aqueous-phase H₃O⁺-promoted hydrolysis of the Ge–O linkage in Ge(OH)₃-OH, 3 further explicit waters, etchant at 1 mol/L, associative path by B3LYP-D4/C-PCM (remark: this method missed its lab check; probably too high, as the hydronium must stay beside the bond) → increase in Gibbs energy at 25 °C across the pair of points setting the barrier in ωB97M-V 44.8 kJ mol⁻¹
the reaction SiH4* → SiH3* + H* on Rh(111) precovered with 2.5 Me-amd per nm², 1.57 nm² cell, Me-amd: N,N'-dimethylacetamidinate by rev-vdW-DF2 (remark: not checked against measurements; it may split as it lands; a bond is so stretched that an adsorbate may be little more than its pieces) → reaction energy relative to isolated adsorbed species, without coadsorbate interactions -2.66 eV
ZnO, F–vacancy defect pair (F_O–Va_Zn), net spin 1 μB at charge 0 and 0 μB at charge -1 by r2SCAN meta-GGA (remark: such values missed their lab check) → reorganization energy in charge state 0, from the optimized geometry of charge state -1 0.26 eV, Huang–Rhys factor for lattice relaxation after the charge-state change -1 → 0, evaluated in charge state 0 4.9, effective vibrational energy ħΩ of the charge 0 state along the 0/-1 configuration coordinate 26 meV, reorganization energy in charge state -1, from the optimized geometry of charge state 0 0.28 eV, Huang–Rhys factor for lattice relaxation after the charge-state change 0 → -1, evaluated in charge state -1 5.3, effective vibrational energy ħΩ of the charge -1 state along the 0/-1 configuration coordinate 30 meV
SiHCl₂ on N(CH₃)₂-covered, Si-terminated Mo₃Si(110) (N(CH₃)₂ coverage 3.7 nm⁻²), 1.35 nm² cell by rev-vdW-DF2 (remark: the search may have missed a lower arrangement of the layer) → net adsorbate charge (Bader partitioning of the electron density) -0.59 e, change in work function due to adsorption 0.69 eV, highest unscaled harmonic adsorbate frequency ω_max 1481 cm-1